First-principles data

RPBE//rev-vdW-DF2 gives the conversion of adsorbed Hf(CH$_3$)$_2$ and adsorbed hydrogen into adsorbed Hf(CH$_3$) and adsorbed CH$_4$ on Hf/N-terminated HfN(100) (remark: only an estimate, as no saddle converged) an E$_a$ relative to separately adsorbed reactants of 1.05 eV.

r2SCAN+rVV10//rev-vdW-DF2 gives the reaction Rh(EtCp)(cod)* + O* → Rh(cyclo[CCH2CH2CHCHCH2CH2CH])(EtCp)* + OH* on Rh(100) (cod: 1,5-cyclooctadiene) (remark: the same calculation in rev-vdW-DF2 missed its lab check; an adsorbed state has a lower form, perhaps behind a barrier) an E$_a$ relative to separately adsorbed reactants of 1.30 eV.

rev-vdW-DF2 gives the reaction Mo(N(CH3)2)4* + H* → Mo(N(CH3)2)3* + HN(CH3)2* on Si-terminated tetragonal MoSi2(112) (remark: this method missed its lab check; the surface itself rearranges; the barrier may be far too high, as the path may not begin at the reactant's lowest pose; only an estimate, as no saddle converged; further bonds break past the saddle) an E$_a$ relative to separately adsorbed reactants of 1.69 eV.

RPBE//rev-vdW-DF2 gives the IrF$_6$ + Si → IrF$_5$ + SiF reaction with all species adsorbed on Ir(100) (remark: the path may rise further; only an estimate, as no saddle converged) an E$_a$ relative to separately adsorbed reactants of 0.17 eV.

optB88-vdW//rev-vdW-DF2 gives BH$_3$* + I* → BH$_2$* + HI* on Mo(321) (6.3 I/nm² precoverage) (surface cell area 1.11 nm²) (remark: the same calculation in rev-vdW-DF2 missed its lab check on clean surfaces' barriers; the barrier may be too high, as the path starts above the reactants' lowest state; the layer rearranges into a higher form than its reference, and a lower one may exist) an E$_a$ relative to separately adsorbed reactants of 2.31 eV and a TS energy shift, covered minus clean surface, gas-referenced of 1.25 eV.

optB88-vdW//rev-vdW-DF2 gives the reaction H2O* + O* → 2 OH* on Al-terminated Ni2Al3(10-11) (remark: the same calculation in rev-vdW-DF2 missed its lab check) an E$_a$ relative to separately adsorbed reactants of 0.11 eV.

optB88-vdW//rev-vdW-DF2 predicts that the surface reaction TiBr$_4$* + SiCl$_3$* → TiBr$_3$* + SiBrCl$_3$* on an Si-terminated (210) slab of TiSi (axes b < c < a) (remark: the same calculation in rev-vdW-DF2 missed its lab check; only an estimate, as no saddle converged; the top lies below the separated reactants or products) has an E$_a$ relative to separately adsorbed reactants of 1.31 eV.

r2SCAN+rVV10//rev-vdW-DF2 predicts that the reaction Zr(MeCp)2* + H* → Zr(MeCp)* + MeCpH* on Al-terminated D023-ZrAl3(110) (MeCpH: 1-methylcyclopentadiene) (remark: the same calculation in rev-vdW-DF2 missed its lab check; the saddle is only one stage's, and another may be higher; DFT didn't follow the whole path; an earlier saddle may be higher) has an E$_a$ relative to separately adsorbed reactants of 0.78 eV.

r2SCAN+rVV10//rev-vdW-DF2 predicts that ZrCl$_4$* + SiI$_3$* → ZrCl$_3$* + SiClI$_3$* over Si-terminated ZrSi$_2$(021), with the axes ordered c < a < b (remark: the same calculation in rev-vdW-DF2 missed its lab check; close to its periodic image, so may depend on the cell's size; only an estimate, as no saddle converged; further bonds break past the saddle) has an E$_a$ relative to separately adsorbed reactants of 1.22 eV.

RPBE//rev-vdW-DF2 gives the reaction ScCl3* + SiCl3* → ScCl2* + SiCl4* on Sc/Si-terminated ScSi(010) (axes c < a < b) (remark: only an estimate, as no saddle converged; a reactant or product has no intact minimum; further bonds break past the saddle) an E$_a$ relative to separately adsorbed reactants of 3.92 eV.

optB88-vdW//rev-vdW-DF2 predicts that the surface reaction Me-amd(ads) + NH$_3$(ads) → HMe-amd(ads) + NH$_2$(ads) on Co(0001) (HMe-amd: N,N'-dimethylacetamidine, Me-amd: N,N'-dimethylacetamidinate) (remark: the same calculation in rev-vdW-DF2 missed its lab check) has an E$_a$ relative to separately adsorbed reactants of 0.91 eV.

rev-vdW-DF2 predicts that the reaction Ta(CH3O)2(NH2)* + H* → Ta(CH3O)(NH2)* + CH3OH* on N-terminated ε-TaN(10-11) (remark: this method missed its lab check; probably too high; only an estimate, as no saddle converged) has an E$_a$ relative to separately adsorbed reactants of 1.60 eV.

rev-vdW-DF2 gives NH$_3$* + Cl* → NH$_2$* + HCl* on Ru(0001) (5.9 Cl/nm² precoverage) (surface cell area 1.02 nm²) (remark: this method missed its lab check on clean surfaces' barriers) an E$_a$ relative to separately adsorbed reactants of 1.99 eV and an E$_{TS}$ − E(separately adsorbed products) of 0.52 eV.

rev-vdW-DF2 predicts that the reaction CoCp(CO)2* + H* → Co(CO)2* + CpH* on Si-terminated CoSi2(111) precovered with 8.1 H per nm² (surface cell area 1.49 nm²) (remark: this method missed its lab check on clean surfaces' barriers; the layer has a lower arrangement that the search missed; the saddle has no imaginary mode on a rigid slab; a lower path, on which other bonds change too, may exist; the barrier may be too low, as DFT didn't follow the whole path; a lower path may have been missed; DFT didn't follow the whole path) has an E$_a$ relative to separately adsorbed reactants of 2.18 eV.

r2SCAN+rVV10//rev-vdW-DF2 predicts that the conversion of adsorbed RuO(OH) and adsorbed hydrogen into adsorbed RuO and adsorbed H$_2$O on Al/Ru-terminated RuAl(110) (remark: the same calculation in rev-vdW-DF2 missed its lab check; the saddle is only one stage's, and another may be higher; DFT didn't follow the whole path; the slab's lower magnetic state isn't used) has an E$_a$ relative to separately adsorbed reactants of 1.91 eV.

optB88-vdW//rev-vdW-DF2 predicts that the reaction IrCl(CO)3* + Al* → Ir(CO)3* + AlCl* on Al/Ir-terminated IrAl(110) precovered with 3.9 Al per nm² (surface cell area 1.02 nm²) (remark: the same calculation in rev-vdW-DF2 missed its lab check on clean surfaces' barriers; an adsorbed state may be short-lived; it may split as it lands; only an estimate, as no saddle converged; the top lies below the separated reactants or products) has an E$_a$ relative to separately adsorbed reactants of -0.16 eV.

optB88-vdW//rev-vdW-DF2 gives the reaction NiCp(NO)* + H* → Ni(NO)* + CpH* on Si-terminated NiSi2(111) precovered with 7.8 H per nm² (surface cell area 1.15 nm²) (remark: the same calculation in rev-vdW-DF2 missed its lab check on clean surfaces' barriers; the layer rearranges into a higher form than its reference, and a lower one may exist; the surface itself rearranges; DFT didn't follow the whole path) an E$_a$ relative to separately adsorbed reactants of 0.68 eV.

RPBE//rev-vdW-DF2 gives the reaction SiH4* + Cl* → SiH3* + HCl* on Si/Ti-terminated C54-TiSi2(131) (axes a < b < c) (remark: the path's real top is probably higher; probably too high; only an estimate, as no saddle converged; a reactant or product has no intact minimum) an E$_a$ relative to separately adsorbed reactants of 1.82 eV.

optB88-vdW//rev-vdW-DF2 predicts that the step SiCH3* + H* → CH4* + Si* on the (111) facet of Pt (remark: the same calculation in rev-vdW-DF2 missed its lab check) has an E$_a$ relative to separately adsorbed reactants of 2.17 eV.

r2SCAN+rVV10//rev-vdW-DF2 gives the reaction Ni(Me-amd)2* + H* → Ni(Me-amd)* + HMe-amd* on Al-terminated NiAl(100) (HMe-amd: N,N'-dimethylacetamidine, Me-amd: N,N'-dimethylacetamidinate) (remark: the same calculation in rev-vdW-DF2 missed its lab check; a lower path, on which other bonds change too, may exist; the barrier may be far too high, as the path may not begin at the reactant's lowest pose) an E$_a$ relative to separately adsorbed reactants of 1.57 eV.

r2SCAN+rVV10//rev-vdW-DF2 predicts that the reaction SiH4* + Cl* → SiH3* + HCl* on Si-terminated PtSi(011) (axes b < a < c) precovered with 6.3 Cl per nm² (surface cell area 1.58 nm²) (remark: the same calculation in rev-vdW-DF2 missed its lab check on clean surfaces' barriers; the layer rearranges into a higher form than its reference, and a lower one may exist; only an estimate, as no saddle converged) has an E$_a$ relative to separately adsorbed reactants of 0.74 eV.

r2SCAN+rVV10//rev-vdW-DF2 predicts that the surface reaction H$_2$* + Cl* → HCl* + H* on the Si-terminated Mo$_5$Si$_3$(110) surface (remark: the same calculation in rev-vdW-DF2 missed its lab check) has an E$_a$ relative to separately adsorbed reactants of 1.34 eV.

RPBE//rev-vdW-DF2 gives the reaction SiH4* + Cl* → SiH3* + HCl* on Si-terminated HfSi(210) (axes b < c < a) (remark: the path's real top is probably higher; only an estimate, as no saddle converged; a reactant or product has no intact minimum) an E$_a$ relative to separately adsorbed reactants of 2.02 eV.

rev-vdW-DF2 gives the reaction NiCp2* + O* → Ni(Cp)* + cyclo[CH(O)CHCHCHCH]* on Ni(111) (remark: this method missed its lab check; the program warned about an electronic state; the path may rise further; a lower path, on which other bonds change too, may exist; only an estimate, as no saddle converged) an E$_a$ relative to separately adsorbed reactants of 0.30 eV.